Task: estimate the LDA+SOC result for an isolated sheet of AlSiTe in #166 (1-layer-thick film).
Answer: formation energy per atom -0.19 eV/atom